Calculated properties

Task: estimate the GGA-PBEsol result for Hg substituting for Cd (next to 4 Se) in Mg2Cd2Se3Te in Cm (1 in 8).
Answer: theoretical maximum bandgap in the neighbourhood of the Fermi energy 0.918 eV and theoretical energy gap between occupied and unoccupied states 0.918 eV

Task: estimate the LDA result for LiCuAl2Se4 in I-42m.
Answer: theoretical maximum bandgap in the neighbourhood of the Fermi energy 1.276 eV and theoretical energy gap between occupied and unoccupied states 1.276 eV

Task: estimate the r²SCAN result for a neutral Mg vacancy in MgSc4Cu5 in P4/mmm (40-atom cell).
Answer: electronic density of states near the Fermi level (within about 0.4 eV) 0.689 states/eV per atom

Task: estimate the HISS result for the (101) SrNi₂Ge₂ surface in I4/mmm, No. 139 (11.5 Å slab).
Answer: WF 4.44 eV

Task: estimate the r2SCAN0 result for Si substituting for Bi in MnBiSe2I in C2/m (25% Si) (remark: not the ground state).
Answer: theoretical maximum bandgap in the neighbourhood of the Fermi energy 2.517 eV, theoretical energy gap between occupied and unoccupied states 2.517 eV, total magnetic moment per cell 19 μB and maximum local spin moment 4.573 μB

Q: What does HSE give for a neutral Cr-on-Pd antisite (site 2 of 5) in CrPd14Te in P4/mmm (32-atom cell)?
A: The electronic density of states near the Fermi level (within about 0.4 eV) is 0.672 states/eV per atom, the spin polarization ratio near the Fermi energy is 33.07 %, the total magnetic moment per cell is 9.296 μB and the maximum local spin moment is 3.691 μB.

Q: What does GFN1-xTB (tight binding) give for NaTi₅Se₈ in C2/m, No. 12?
A: The electronic density of states near the Fermi level (within about 0.4 eV) is 2.388 states/eV per atom.

Task: estimate the HSE06+D3(BJ) result for a free-standing 2D crystal of Ag₂RhCl₆ in R3̄, No. 148 (1-layer slab).
Answer: WF 7.61 eV

Q: What does rVV10 give for Sb₂S₂Te in R3m, No. 160?
A: The formation energy from the elements is -0.28 eV per atom.

Q: What does GGA-PBEsol give for the (0001) MnNi₃ surface in P6₃/mmc, No. 194 (6.1 Å slab)?
A: The surface energy per unit area is 2.35 J/m².

Q: What does PET-OMat-S (machine-learned potential) give for a neutral tantalum-on-tin antisite (Ta_Sn) (site 2 of 2) in Ta₂Sn₃Se₁₀ in P3̄m1, No. 164 (relative to the pure elements, supercell of 45 atoms) (remark: doubtful: it includes the strain energy of another functional's geometry)?
A: The E_f is -1.19 eV.

Task: estimate the MS1 result for Ba₂SrIn in P1, No. 1.
Answer: electronic density of states near the Fermi level (within about 0.4 eV) 1.236 states/eV per atom

Task: estimate the HSEsol result for a neutral palladium-on-zirconium antisite (Pd_Zr) in ZrIr₂Pd in P4/mmm, No. 123 (supercell size: 32 atoms).
Answer: electronic density of states near the Fermi level (within about 0.4 eV) 0.623 states/eV per atom

Task: estimate the PET-OMAD-S (machine-learned potential) result for CsI₂ in C2/m, No. 12.
Answer: VRH shear modulus G 2.90 GPa, modulus of elasticity (Hill average) 7.72 GPa, Poisson's ratio from the Hill-averaged bulk and shear moduli 0.329, vL (polycrystal) 1.696 km/s, vt (polycrystal) 0.857 km/s and Debye temperature ΘD from the average sound velocity 75.60 K

Q: What does HSEsol give for the (100) BeZn₃Se₄ surface in I4̄2m, No. 121 (8.3 Å slab)?
A: The ionization potential is 6.53 eV.

Task: estimate the SCAN+rVV10 result for OsInO₄ in P2₁/c, No. 14 (remark: doubtful: it includes the strain energy of another functional's geometry).
Answer: formation energy from the elements -1.37 eV per atom

Task: estimate the PET-OMat-S (machine-learned potential) result for a neutral phosphorus vacancy (V_P) in LaIr₂GeP in P4/nmm, No. 129 (relative to the pure elements, supercell of 30 atoms).
Answer: E_f 2.94 eV

Task: estimate the MEAM (force field) result for CoNi₅ in P6̄m2, No. 187.
Answer: volume per atom 11.0 Å³/atom

Task: estimate the r2SCAN+SOC result for a neutral palladium vacancy (V_Pd) in Ca₃Pd₂ in P4/mbm, No. 127 (30-atom simulation cell, Ca-rich chemical potentials) (remark: doubtful: it includes the strain energy of another functional's geometry).
Answer: E_f 0.02 eV

Q: What does HSE give for the (112̄0) YbHgSn surface in P6₃mc, No. 186 (7.2 Å slab)?
A: The ionization potential is 4.18 eV.

Task: estimate the r²SCAN result for the (001) TaPt₂ surface in Cmcm, No. 63 (4.7 Å slab).
Answer: electronic density of states near the Fermi level (within about 0.2 eV) 0.647 states/eV per atom

Q: What does HSE give for a neutral sulfur vacancy (V_S) in Zr₃N₂S in P6₃/mmc, No. 194 (relative to the pure elements, supercell of 48 atoms) (remark: doubtful: it includes the strain energy of another functional's geometry)?
A: The E_f is 4.12 eV.

Q: What does HSE give for SrSbS₂I in P2₁/m, No. 11?
A: The formation energy from the elements is -1.21 eV per atom.

Task: estimate the TM result for germanium incorporated on the aluminum sublattice (Ge_Al) in LaGa₂Al₂ in I4/mmm, No. 139 (25% Ge doping).
Answer: electronic density of states near the Fermi level (within about 0.4 eV) 0.439 states/eV per atom

Task: estimate the HSEsol result for a free-standing 2D crystal of TiCrCl₆.
Answer: conduction band minimum below the vacuum level 4.48 eV

Task: estimate the PET-OMat-S (machine-learned potential) result for Cd2HgZn2S5 in Cm.
Answer: VRH shear modulus G 22.33 GPa, modulus of elasticity (Hill average) 59.32 GPa, ω_max(Γ) of the simulation cell 301.7 cm⁻¹, ΔE_mix vs. Cm Hg₃Zn₂S₅ and Cm Cd₃Zn₂S₅ 0.254 meV/atom, Poisson's ratio from the Hill-averaged bulk and shear moduli 0.328 and vL (polycrystal) 4.174 km/s

Task: estimate the r2SCAN+SOC result for lithium incorporated on the arsenic sublattice (Li_As) in Cu₃AsS₄ in P4̄3m, No. 215 (sublattice concentration 1/8).
Answer: substitutional energy -1.08 eV

Task: estimate the r²SCAN result for a neutral selenium vacancy (V_Se) (site 2 of 3) in Hf₄SnS₇Se₃ in P3m1, No. 156 (relative to the pure elements, supercell of 45 atoms) (remark: doubtful: it includes the strain energy of another functional's geometry).
Answer: E_f 3.69 eV

Q: What does GGA-PBEsol give for a neutral germanium vacancy (V_Ge) (next to 4 Ge) in Sn₃Ge₅ in P4̄m2, No. 115 (32-atom simulation cell, Sn-rich chemical potentials)?
A: The E_f is 2.11 eV.

Task: estimate the HSE result for a neutral Sc vacancy (site 2 of 3) in Sc2Se3 in R-3 (40-atom cell).
Answer: theoretical maximum bandgap in the neighbourhood of the Fermi energy 1.806 eV and theoretical energy gap between occupied and unoccupied states 0.000 eV
Measurements on undoped Sc2Se3 (Fddd) find a band gap of 2.13 eV.

Task: estimate the GGA-PBEsol result for Cu₈Pt₃ in C2/m, No. 12.
Answer: volume per atom 12.5 Å³/atom

Q: What does GGA-PBEsol give for cadmium incorporated on the tin sublattice (Cd_Sn) in Zr₃Nb₂Sn₃ in P6₃/mcm, No. 193 (sublattice concentration 1/12)?
A: The electronic density of states near the Fermi level (within about 0.4 eV) is 0.675 states/eV per atom.